Task: estimate the r2SCAN+rVV10 result for the (0001) surface of ScSbTe3 in R3m.
Answer: surface energy 0.25 J/m²

Q: What does r2SCAN+rVV10 give for CsAsTe<sub>2</sub> in P2<sub>1</sub>/c, monoclinic?
A: The bulk modulus is 17 GPa.

Task: estimate the DFT-r2SCAN result for Cd31WSe32 in Pm-3m.
Answer: bulk modulus 67 GPa

Task: estimate the DFT-r2SCAN result for LaNi<sub>2</sub>Al<sub>3</sub> intermetallic in P6/mmm, hexagonal.
Answer: net moment 0.00 μB per atom

Q: What does DFT-r2SCAN give for a (10-1) slab of Fe<sub>2</sub>Co<sub>5</sub> intermetallic in C2/m, monoclinic?
A: The surface energy is 2.75 J/m².

Task: estimate the DFT-r2SCAN result for a (001) slab of silver gallium tin oxide (AgGa<sub>16</sub>Sn<sub>7</sub>O<sub>32</sub>) in Cm, monoclinic.
Answer: surface energy 0.77 J/m²

Q: What does DFT-PBEsol give for Mg2NbN3 in C2/m?
A: The density is 4.92 g/cm³ and the energy above competing phases is -111 meV/atom.

Task: estimate the a learned potential, on slabs that it relaxed and DFT didn't result for lithium niobium sulfide (Li<sub>9</sub>Nb<sub>14</sub>S<sub>28</sub>) in P-1, triclinic.
Answer: mean surface energy of the equilibrium shape, from slabs that a learned potential relaxed and DFT didn't 0.95 J/m², share of the equilibrium shape on its main form of face, from slabs that a learned potential relaxed and DFT didn't 45 %, flatness of the equilibrium shape, from slabs that a learned potential relaxed and DFT didn't 2.467, elongation of the equilibrium shape, from slabs that a learned potential relaxed and DFT didn't 1.04 and sphericity of the equilibrium shape, from slabs that a learned potential relaxed and DFT didn't 0.82